{"formula": "α-quartz SiO2(10-10) with 7.6 vicinal silanols per nm²", "case": "band of the bend of OH bonded to Hf and Si (the lower in wavenumber of 2 such; one mode per cell) at the reacting site after the step O-H* + HfCl4 → O-HfCl3* + HCl, 1.3 nm² cell", "xc": "DFT (PBEsol)", "remark": "not checked against measurements; the product may have lower forms; rough, from few k-points", "infrared intensity per cell, sum of the two in-plane polarizations [km/mol]": 7.2}
{"formula": "(2×1)-reconstructed Si(001) with all other surface sites left bare", "case": "band of the Si-Cl stretch of Cl bonded to Si (one mode per cell) at the reacting site before the step Cl* + H* → HCl(g) (at neighbouring atoms of two dimers in one row (Si-Cl and Ge-H)), cell covering 2.4 square nanometres", "xc": "r2SCAN+rVV10", "remark": "not checked against measurements", "infrared band strength per cell for out-of-plane polarisation [km/mol]": 26}
{"formula": "β-Si3N4(10-10) covered with NH2 (4.5 nm⁻²) and NH (4.5 nm⁻²)", "case": "band of the symmetric N-H stretch of hydrogen-bonded NH2 bonded to Si (2 modes per cell) at the reacting site before the step N-H* + SiMe3(NMe2) → N-SiMe3* + HNMe2, cell covering 1.3 square nanometres", "xc": "HSE06-D3(BJ)", "remark": "not checked against measurements", "infrared band strength per cell for out-of-plane polarisation [km/mol]": 7.4}
{"formula": "GaN(0001) with Ga on-top site coverages θ(NH2) = 0.75 and θ(NH3) = 0.25", "case": "band of the torsion of NH2 bonded to Ga (mixed with the Ga-N stretch of NH2 bonded to Ga; the 2nd highest in wavenumber of 4 such; one mode per cell), cell covering 1.0 square nanometres", "xc": "r2SCAN+rVV10", "remark": "not checked against measurements; the slab has an unscreened polarization field", "infrared band strength per cell for out-of-plane polarisation [km/mol]": 0.1}
{"formula": "clean Mo(110) surface", "case": "band of the Ti-Cl stretch of Cl bonded to Mo and Ti (one mode per cell) at the reacting site before the step TiCl2* → TiCl* + Cl* (earlier: TiCl4 dissociates at its bond to Cl, then the fragment gives Cl to the face), cell covering 1.1 square nanometres", "xc": "rev-vdW-DF2", "remark": "not checked against measurements", "infrared band strength per cell for out-of-plane polarisation [km/mol]": 1.7}
{"formula": "OH-terminated amorphous InGaZnO4 (6.9 OH nm⁻²)", "case": "band of the antisymmetric Zn-O stretch of O bonded to Hf and two Zn (one mode per cell) at the reacting site before the step O-H* + O-HfCl3* → (O)2HfCl2* + HCl (earlier: HfCl4 binds at O-H and loses Cl as HCl), cell covering 1.2 square nanometres", "xc": "rev-vdW-DF2", "remark": "not checked against measurements; one small patch, and a learned potential made the glass; less sure, as it couples to atoms that were held", "infrared band strength per cell for out-of-plane polarisation [km/mol]": 0.4}
{"formula": "hydroxylated h-La2O3(0001) (10.0 OH nm⁻²)", "case": "band of the O-H stretch of weakly hydrogen-bonded OH bonded to three La (the lower in wavenumber of 2 such; one mode per cell) at the reacting site before the step O-H* + HfCl4 → O-HfCl3* + HCl, cell covering 1.2 square nanometres", "xc": "rev-vdW-DF2", "remark": "not checked against measurements; one of several forms of this termination", "infrared band strength per cell for out-of-plane polarisation [km/mol]": 6.1}
{"formula": "clean Si0.25Ge0.75(001)-2×1", "case": "band of the bend of SiH bonded to two Ge and Si (2 modes per cell) at the reacting site after the step SiH2Cl2(g) → SiHCl2* + H* (at the two atoms of one dimer (bare Si and bare Si)), 2.5 nm² cell", "xc": "rev-vdW-DF2", "remark": "not checked against measurements; the product may have lower forms", "infrared band strength per cell for out-of-plane polarisation [km/mol]": 0.7}
{"formula": "hydroxylated α-Al2O3(0001) surface with 15.3 bridging OH groups per nm²", "case": "band of the bend of CH bonded to two C and Ru (mixed with the C-C stretch of CH bonded to two C and Ru; wag of CH2 bonded to two C; the highest in wavenumber of 7 such; 2 modes per cell) at the reacting site after the step Ru(chd)(CO)3 → Ru(chd)(CO)2* + CO (chd = 1,3-cyclohexadiene), cell covering 1.4 square nanometres", "xc": "r2SCAN+rVV10", "remark": "not checked against measurements; the product may have lower forms", "infrared band strength per cell for out-of-plane polarisation [km/mol]": 2.3}
{"formula": "GaAs(110) with 1 ML OH atop surface Ga and 1 ML H atop surface As (one per site)", "case": "band of the Si-O stretch of O bonded to Ga and Si (mixed with the Ga-O stretch of O bonded to Ga and Si; one mode per cell) at the reacting site after the step O-H* + SiMe3(NMe2) → O-SiMe3* + HNMe2, cell covering 1.4 square nanometres", "xc": "r2SCAN+rVV10", "remark": "not checked against measurements; the product may have lower forms", "infrared band strength per cell for out-of-plane polarisation [km/mol]": 210}
{"formula": "H-terminated Ge(100)-(2×1) (one H per dimer atom)", "case": "band of the bend of GeH bonded to three Ge (2 modes per cell) at the reacting site before the step Ge-H* + SiMe3(NMe2) → Ge-SiMe3* + HNMe2, cell covering 1.3 square nanometres", "xc": "r2SCAN+rVV10", "remark": "not checked against measurements", "infrared band strength per cell for out-of-plane polarisation [km/mol]": 0.3}
{"formula": "bare monoclinic HfO2(-111)", "case": "band of the rock of CH3 bonded to Si (the highest in wavenumber of 3 such; 2 modes per cell) at the reacting site after the step SiMe2(NMe2)2 → SiMe2(NMe2)* + NMe2*, 1.3 nm² cell", "xc": "r2SCAN+rVV10", "remark": "not checked against measurements; the product may have lower forms", "infrared band strength per cell for out-of-plane polarisation [km/mol]": 2.3}
{"formula": "clean Ru(0001) surface", "case": "band of the symmetric Ru-O stretch of O bonded to C and three Ru (mixed with the motion of the slab's own bonds; skeletal bend at Ru bonded to O and 9 Ru; one mode per cell) at the reacting site before the step OMe* → O* + CH3* (earlier: OMe is adsorbed alone), cell covering 1.0 square nanometres", "xc": "rev-vdW-DF2", "remark": "not checked against measurements", "infrared band strength per cell for out-of-plane polarisation [km/mol]": 0.5}
{"formula": "bare Pt(111)", "case": "band of the antisymmetric Pt-O stretch of O bonded to three Pt (2 modes per cell) at the reacting site after the step MoO2Cl2 → MoOCl2* + O*, 1.1 nm² cell", "xc": "r2SCAN+rVV10", "remark": "not checked against measurements; the product may have lower forms", "infrared band strength per cell for out-of-plane polarisation [km/mol]": 0.0}
{"formula": "diamond (111) face with all top-layer carbon atoms singly terminated by hydrogen", "case": "band of the C-H stretch of CH bonded to three C (the higher in wavenumber of 2 such; 3 modes per cell) at the reacting site after the step C-H* + Hf(NMe2)4 → C-Hf(NMe2)3* + HNMe2, cell covering 0.9 square nanometres", "xc": "DFT (PBEsol)", "remark": "not checked against measurements; the product may have lower forms; rough, from few k-points", "infrared intensity per cell, sum of the two in-plane polarizations [km/mol]": 3.6}
{"formula": "clean Al(111) surface", "case": "band of the antisymmetric deformation of CH3 bonded to Si (mixed with the antisymmetric deformation of CH3 bonded to Al; 4 modes per cell) at the reacting site after the step SiMe3* → SiMe2* + Me* (earlier: SiMe3(NMe2) dissociates at its bond to NMe2), cell covering 1.1 square nanometres", "xc": "r2SCAN+rVV10", "remark": "not checked against measurements; the product may have lower forms", "infrared band strength per cell for out-of-plane polarisation [km/mol]": 2.1}